Formula	System	Theory	Remark	Result
cleavage by aqueous HF2⁻ of the Si–N bond in the hydrogen-rich nitride or polysilazane cluster model SiH3-NHSiH3	extra explicit waters: 3, etchant: 1 M, mechanism: associative	DLPNO-CCSD(T)/CBS//B3LYP-D4 plus ωB97M-V/SMD solvation	this method missed its lab check; ωB97M-V's Si-N barriers are far below those from measured etch rates	ΔG‡ at 25 °C (maximum rise in G from the reactants or any prior minimum) 50.0 kJ/mol; log₁₀(k_TST/s⁻¹) per bond (25 °C, [etchant] = 1 M) 4.0
aqueous-phase Si–C scission by HF in the Si(OH)3-CH2SiH3 cluster model of SiC or SiCO	2 additional explicit water molecules, 1 M etchant, dissociative pathway	LC-ωPBE-D3(BJ)/SMD//B3LYP-D4	this method missed its lab check	ΔG‡ at 25 °C (maximum rise in G from the reactants or any prior minimum) 160.7 kJ/mol; log₁₀(k_TST/s⁻¹) per bond (25 °C, [etchant] = 1 M) -15.4
aqueous cleavage of the Si-N bond of Si(NH2)2-NH in the ring Si(NH2)2NH(SiH2NH) (a cluster model of silicon nitride) by HF with H3O⁺	3 extra explicit H2O, [preassociated etchant] = 1 M, associative alternative to the lowest-energy path found	r2SCAN-D4/SMD//B3LYP-D4	this method missed its lab check; ωB97M-V's Si-N barriers are far below those from measured etch rates	ΔG‡ at 25 °C (maximum rise in G from the reactants or any prior minimum) 19.0 kJ/mol
Si-O bond breaking by OH⁻(aq) in a cluster model of hydrogen silsesquioxane (SiH3-OSiH3)	extra explicit waters: 3, etchant: 1 M, mechanism: associative	PBE0-D3(BJ)/SMD//B3LYP-D4	this method missed its lab check; rough, as its top isn't a saddle	ΔG‡ at 25 °C (maximum rise in G from the reactants or any prior minimum) 37.1 kJ/mol; log₁₀(k_TST/s⁻¹) per bond (25 °C, [etchant] = 1 M) 6.3
reaction of water with Ge(GeH3)2(OH)-H (a cluster model for germanium) that breaks the Ge-H bond in aqueous solution	adduct-free direct route in pure H₂O, 3 explicit waters in addition to the reactants	PBE0-D3(BJ)/SMD//B3LYP-D4	this method missed its lab check; ωB97M-V's barriers for Ge and SiGe are far above those from measured etch rates	ΔG‡ at 25 °C (maximum rise in G from the reactants or any prior minimum) 147.9 kJ/mol; log₁₀(k_TST/s⁻¹) per bond (pure H₂O, 25 °C) -13.1
solution-phase Si-Si bond oxidation of SiH2(OH)-Si(OH)3 (Si cluster model, oxidizer: H2O2, solvent: water)	3 additional explicit waters, etchant concentration 1 mol L⁻¹, via a stepwise oxidation mechanism, not the lowest route located	r2SCAN-D4/SMD//B3LYP-D4	this method missed its lab check	ΔG‡ at 25 °C (maximum rise in G from the reactants or any prior minimum) 56.5 kJ/mol
aqueous cleavage of the Si-H bond of Si(BH3⁻)(SiH3)(OH)-H (a cluster model of silicon with boron) by HF2⁻	3 extra explicit H2O, [etchant] = 1 M, direct route, no adduct	ωB97M-V/SMD//B3LYP-D4	this method missed its lab check; continuum solvation is poor at so high a charge	ΔG‡ at 25 °C (maximum rise in G from the reactants or any prior minimum) 95.9 kJ/mol; log₁₀(k_TST/s⁻¹) per bond (25 °C, [etchant] = 1 M) -4.0; per-bond log_10(k_TST/L mol⁻¹ s⁻¹) at 25 °C in the dilute limit -4.0
the aqueous oxidation of the Si-Si bond of SiH2-SiH2 in the ring SiH2(SiH2)3 (a cluster model of amorphous silicon) by HO2⁻	3 further explicit waters, etchant at 1 mol/L, a second alternative to the lowest path found, multistep oxidation	PBE0-D3(BJ)/SMD//B3LYP-D4	this method missed its lab check	ΔG‡ at 25 °C (maximum rise in G from the reactants or any prior minimum) 41.0 kJ/mol
the aqueous oxidation of the Si-C bond of SiF3-CH3 (a cluster model of a low-k organosilicate) by peracetic acid	3 further explicit waters, etchant at 1 mol/L, an alternative to the lowest path found, multistep oxidation	r2SCAN-D4/SMD//B3LYP-D4	this method missed its lab check	ΔG‡ at 25 °C (maximum rise in G from the reactants or any prior minimum) 67.1 kJ/mol
silicon–chlorine bond scission in SiH3-Cl on reaction with HF2⁻ under aqueous conditions	extra explicit waters: 3, etchant: 1 M, mechanism: associative	DLPNO-CCSD(T)/CBS//B3LYP-D4 plus ωB97M-V/SMD solvation	this method missed its lab check; rough, as its top isn't a saddle	ΔG‡ at 25 °C (maximum rise in G from the reactants or any prior minimum) 26.3 kJ/mol; log₁₀(k_TST/s⁻¹) per bond (25 °C, [etchant] = 1 M) 8.2
Si–O bond cleavage in Si(OH)2F-OSi(OH)3 (a cluster model of SiO2) by HF together with H3O⁺ in aqueous solution	3 extra explicit H2O, [preassociated etchant] = 1 M, associative mechanism	ωB97M-V/C-PCM//B3LYP-D4	this method missed its lab check	ΔG‡ at 25 °C (maximum rise in G from the reactants or any prior minimum) 43.6 kJ/mol; log10 of the Eyring rate constant per bond (s⁻¹) at 25 °C and 1 M preassociated etchant 5.2
acid hydrolysis of the Si–C bond in the low-k organosilicate cluster model Si(OH)F2-CH3 by aqueous H3O⁺	1 M etchant, 3 more waters treated explicitly, associative channel, distinct from the lowest-lying path found	ωB97M-V/C-PCM//B3LYP-D4	this method missed its lab check; probably too high, as the hydronium must stay beside the bond	ΔG‡ at 25 °C (maximum rise in G from the reactants or any prior minimum) 208.0 kJ/mol
Si-N bond scission by aqueous HF in Si(NH2)2F-NHSiH3 (a model cluster for Si3N4)	no further explicit waters, etchant at 1 mol/L, associative path	LC-ωPBE-D3(BJ)/SMD//B3LYP-D4	this method missed its lab check; probably overstates the barrier, as another protonated group would leave first; ωB97M-V's Si-N barriers are far below those from measured etch rates	overall free-energy barrier ΔG‡ (25 °C, largest climb from the reactants or any earlier minimum, even an off-pathway one) 122.3 kJ/mol; log₁₀(k_TST/s⁻¹) per bond (25 °C, [etchant] = 1 M) -8.6
Si–Cl bond-breaking reaction of SiCl3-Cl with HF in water	extra explicit waters: 3, etchant: 1 M, mechanism: associative	PBE0-D3(BJ)/SMD//B3LYP-D4	this method missed its lab check	ΔG‡ at 25 °C (maximum rise in G from the reactants or any prior minimum) 61.9 kJ/mol; log₁₀(k_TST/s⁻¹) per bond (25 °C, [etchant] = 1 M) 2.0
the aqueous cleavage of the In-N bond of [In(OH)3-NH2]⁻ (a cluster model of InN in an alkali) by OH⁻	3 further explicit waters, etchant at 1 mol/L, hydrolysis	ωB97M-V/SMD//B3LYP-D4	this method missed its lab check; continuum solvation is poor at so high a charge; the metal has fewer neighbors than in many solids, so may react far more easily than its film; the metal may hold too few waters; ωB97M-V's barriers on metals are below measured ones	ΔG‡ at 25 °C (maximum rise in G from the reactants or any prior minimum) 22.1 kJ/mol; log₁₀(k_TST/s⁻¹) per bond (25 °C, [etchant] = 1 M) 8.9
gallium silicate model compound Si(OH)3-OGa(OH)2(H2O) undergoing Si–O cleavage by OH⁻ in aqueous medium	1 M etchant, 3 more waters treated explicitly, associative channel, distinct from the lowest-lying path found	PBE0-D3(BJ)/SMD//B3LYP-D4	this method missed its lab check; the metal has fewer neighbors than in many solids, so may react far more easily than its film; the metal may hold too few waters; forms with a further bridge, which can be much lower, were left out	ΔG‡ at 25 °C (maximum rise in G from the reactants or any prior minimum) 101.4 kJ/mol